Calculated properties

PBE0-D3(BJ)//ωB97X-D3(BJ) run on gaseous AlH(NH2), name: amidohydridoaluminium (remark: not checked against measurements) finished: VIE = 7.83 eV, adiabatic ionization potential = 6.96 eV, vertical electron affinity = 0.55 eV, adiabatic electron affinity EA_ad = 0.87 eV, vertical detachment energy (VDE) of the anion = 1.12 eV
DFT (r2SCAN) run on non-crystalline InGaZnO4 formed by cooling at 3 kelvin per picosecond, In atom (bonded to 6 O; 3.98 Å from the defect) at an O vacancy (charge +2; the missing O was bonded to 1 In, 2 Ga and 1 Zn; nearest metals In at 2.2 Å, Zn at 2.4 Å, Ga at 2.5 Å, Ga at 2.8 Å and In at 3.1 Å) (remark: not checked against measurements; a learned potential made the glass; without the cell's charged background, about 0.2 eV higher per unit of positive charge; with the core hole its sign may differ) finished: initial-state In 1s core-level shift (CLS) from the mean In binding energy in the defect-free film = -0.41 eV, defect-induced initial-state shift in the In 1s binding energy of the same atom = 0.09 eV